DFT results

NiSi (Pnma), Zn migration by the vacancy mechanism, on Si's site, paired with a vacancy of Si, axes b < a < c, rich limits set by the pure elements or spontaneous vacancies, ignoring other compounds
functional: optB86b-vdW on r2SCAN geometries
remark: the same calculation in r2SCAN missed its lab check; diffusion in real samples may be far faster
activation energy of diffusion with equilibrium vacancies, Ni-rich: 2.21 eV
activation energy of diffusion with equilibrium vacancies, Si-rich: 3.19 eV

AlNi (Pm-3m), vacancy-assisted ruthenium migration, on Ni's site, paired with a vacancy of Ni, rich limits set by the pure elements or spontaneous vacancies, ignoring other compounds
functional: PBEsol on r2SCAN geometries
remark: the same calculation in r2SCAN missed its lab check; diffusion in real samples may be far faster
activation energy of diffusion with equilibrium vacancies, Ni-rich: 4.51 eV
activation energy of diffusion with equilibrium vacancies, Al-rich: 3.39 eV

AlRu (Pm-3m), vacancy-assisted silver migration, on Al's site, paired with a vacancy of Al, rich limits set by the pure elements or spontaneous vacancies, ignoring other compounds
functional: optB86b-vdW on r2SCAN geometries
remark: the same calculation in r2SCAN missed its lab check; a structure wasn't relaxed in its final electronic state; a lower, disordered structure isn't counted; an upper bound; the vacancy wasn't relaxed in its final electronic state; diffusion in real samples may be far faster
activation energy of diffusion with equilibrium vacancies, Ru-rich: 5.35 eV
activation energy of diffusion with equilibrium vacancies, Al-rich: 6.61 eV

TiSi2 (Fddd), Ni migration by the vacancy mechanism, on Ti's site, paired with a vacancy of Ti, axes a < b < c, rich limits set by the pure elements or spontaneous vacancies, ignoring other compounds
functional: RPBE on r2SCAN geometries
remark: the same calculation in r2SCAN missed its lab check; an upper bound; may be too low, as another hop didn't converge; diffusion in real samples may be far faster
activation energy of diffusion with equilibrium vacancies, Ti-rich: 7.21 eV
activation energy of diffusion with equilibrium vacancies, Si-rich: 5.66 eV

TaSi2 (P6222), vacancy-assisted platinum migration, on Si's site, paired with a vacancy of Si, rich limits set by the pure elements or spontaneous vacancies, ignoring other compounds
functional: RPBE on r2SCAN geometries
remark: the same calculation in r2SCAN missed its lab check; diffusion in real samples may be far faster
activation energy of diffusion with equilibrium vacancies, Ta-rich: 2.00 eV
activation energy of diffusion with equilibrium vacancies, Si-rich: 2.67 eV

Al3Sc (Pm-3m), Si migration by the vacancy mechanism, on Al's site, paired with a vacancy of Al, rich limits set by the pure elements or spontaneous vacancies, ignoring other compounds
functional: r2SCAN
remark: this method missed its lab check; diffusion in real samples may be far faster
activation energy of diffusion with equilibrium vacancies, Al-rich: 2.49 eV
activation energy of diffusion with equilibrium vacancies, Sc-rich: 1.84 eV

CoSi2 (Fm-3m), vacancy-assisted molybdenum migration, on Co's site, paired with a vacancy of Co, rich limits set by the pure elements or spontaneous vacancies, ignoring other compounds
functional: optB86b-vdW on r2SCAN geometries
remark: the same calculation in r2SCAN missed its lab check; a structure wasn't relaxed in its final electronic state; an upper bound; diffusion in real samples may be far faster
activation energy of diffusion with equilibrium vacancies, Co-rich: 3.59 eV
activation energy of diffusion with equilibrium vacancies, Si-rich: 2.25 eV

TiN (Fm-3m), vacancy-assisted gold migration, on N's site, paired with a vacancy of N, rich limits set by the pure elements or spontaneous vacancies, ignoring other compounds
functional: r2SCAN
remark: this method missed its lab check; diffusion in real samples may be far faster
activation energy of diffusion with equilibrium vacancies, Ti-rich: 3.47 eV
activation energy of diffusion with equilibrium vacancies, N-rich: 5.68 eV